Calculated properties

crystal & system & method & remark & mean H₂O uptake energy per molecule, relative to the adsorbate-free film (negative if downhill) [eV] \\
\hline
slab model of the orthorhombic Pca21 Hf₀.₅Zr₀.₅O₂ (001) surface (free-standing, 6 cation layers) & [001] polar axis, layer-by-layer Hf/Zr ordering, H₂O adsorption on both faces (3 per face per 26 Å²), faces assigned by as-cut polarity & HSE06 on r²SCAN+rVV10 geometries & the same calculation in r2SCAN+rVV10 missed its lab check; the film left that phase as it relaxed, and what it became depends on the search; rough, as the bare film leaves this phase & -0.957 \\